Calculated properties

formula; case; functional; remark; result
the gas-phase reaction AsH2Et → AsH2 + Et; -; a collision-limit estimate on CCSD(T)//PBE0-D3(BJ); not checked against measurements; "common logarithm of an upper bound on the high-pressure-limit rate constant in s⁻¹ at 200 °C -8.9; common logarithm of an upper bound on the high-pressure-limit rate constant in s⁻¹ at 300 °C -4.0; common logarithm of an upper bound on the high-pressure-limit rate constant in s⁻¹ at 400 °C -0.6"
gas-phase reaction Sb(SiMe3)Cl2 → SbCl2 + SiMe3; -; a collision-limit estimate on CCSD(T)//PBE0-D3(BJ); not checked against measurements; "common logarithm of an upper bound on the high-pressure-limit rate constant in s⁻¹ at 200 °C -8.4; common logarithm of an upper bound on the high-pressure-limit rate constant in s⁻¹ at 300 °C -3.6; common logarithm of an upper bound on the high-pressure-limit rate constant in s⁻¹ at 400 °C -0.2"
gas-phase reaction CrCl → Cr + Cl; -; a collision-limit estimate on CCSD(T)//PBE0-D3(BJ); "not checked against measurements; a large T1 diagnostic"; "common logarithm of an upper bound on the high-pressure-limit rate constant in s⁻¹ at 200 °C -26.3; common logarithm of an upper bound on the high-pressure-limit rate constant in s⁻¹ at 300 °C -19.2; common logarithm of an upper bound on the high-pressure-limit rate constant in s⁻¹ at 400 °C -14.2"
gas-phase reaction GeCl2(OH)2 → GeCl(OH)2 + Cl; -; a collision-limit estimate on ωB97M-V//PBE0-D3(BJ); not checked against measurements; "common logarithm of an upper bound on the high-pressure-limit rate constant in s⁻¹ at 200 °C -25.7; common logarithm of an upper bound on the high-pressure-limit rate constant in s⁻¹ at 300 °C -18.2; common logarithm of an upper bound on the high-pressure-limit rate constant in s⁻¹ at 400 °C -13.0"
gas-phase reaction [ZrI4]2 → 2 ZrI4; -; a collision-limit estimate on ωB97M(2)//PBE0-D3(BJ); not checked against measurements; common logarithm of an upper bound on the high-pressure-limit rate constant in s⁻¹ at 200 °C 12.6
the gas-phase reaction As(hmds)3 → As(hmds)2 + hmds; hmds: bis(trimethylsilyl)amido; a collision-limit estimate on ωB97M-V//PBE0-D3(BJ); not checked against measurements; "common logarithm of an upper bound on the high-pressure-limit rate constant in s⁻¹ at 200 °C -2.4; common logarithm of an upper bound on the high-pressure-limit rate constant in s⁻¹ at 300 °C 2.2; common logarithm of an upper bound on the high-pressure-limit rate constant in s⁻¹ at 400 °C 5.4"
the gas-phase reaction Ni(CO)3(NMe3) → Ni(CO)2(NMe3) + CO; -; a collision-limit estimate on r2SCAN-D4//PBE0-D3(BJ); not checked against measurements; "common logarithm of an upper bound on the high-pressure-limit rate constant in s⁻¹ at 200 °C 3.5; common logarithm of an upper bound on the high-pressure-limit rate constant in s⁻¹ at 300 °C 6.2; common logarithm of an upper bound on the high-pressure-limit rate constant in s⁻¹ at 400 °C 8.1"
the gas-phase reaction SiMe(NMe2)3 → Si(NMe2)3 + Me; -; a collision-limit estimate on r2SCAN-D4//PBE0-D3(BJ); not checked against measurements; "common logarithm of an upper bound on the high-pressure-limit rate constant in s⁻¹ at 200 °C -19.5; common logarithm of an upper bound on the high-pressure-limit rate constant in s⁻¹ at 300 °C -12.8; common logarithm of an upper bound on the high-pressure-limit rate constant in s⁻¹ at 400 °C -8.0"
gas-phase reaction GaMe2Br → GaMeBr + Me; -; a collision-limit estimate on PBE0-D3(BJ); not checked against measurements; "common logarithm of an upper bound on the high-pressure-limit rate constant in s⁻¹ at 200 °C -14.9; common logarithm of an upper bound on the high-pressure-limit rate constant in s⁻¹ at 300 °C -9.1; common logarithm of an upper bound on the high-pressure-limit rate constant in s⁻¹ at 400 °C -5.0"
gas-phase reaction [GeH2]2 → 2 GeH2; -; a collision-limit estimate on CCSD(T)//PBE0-D3(BJ); not checked against measurements; "common logarithm of an upper bound on the high-pressure-limit rate constant in s⁻¹ at 200 °C -3.6; common logarithm of an upper bound on the high-pressure-limit rate constant in s⁻¹ at 300 °C -0.1; common logarithm of an upper bound on the high-pressure-limit rate constant in s⁻¹ at 400 °C 2.4"
gas-phase reaction BiH2I → BiH2 + I; -; a collision-limit estimate on r2SCAN-D4//PBE0-D3(BJ); not checked against measurements; "common logarithm of an upper bound on the high-pressure-limit rate constant in s⁻¹ at 200 °C -5.7; common logarithm of an upper bound on the high-pressure-limit rate constant in s⁻¹ at 300 °C -2.0; common logarithm of an upper bound on the high-pressure-limit rate constant in s⁻¹ at 400 °C 0.6"
gas-phase reaction ZrMe3 → ZrMe2 + Me; -; a collision-limit estimate on r2SCAN-D4//PBE0-D3(BJ); "not checked against measurements; a ground state's spin is unsure"; "common logarithm of an upper bound on the high-pressure-limit rate constant in s⁻¹ at 200 °C -15.8; common logarithm of an upper bound on the high-pressure-limit rate constant in s⁻¹ at 300 °C -10.1; common logarithm of an upper bound on the high-pressure-limit rate constant in s⁻¹ at 400 °C -6.1"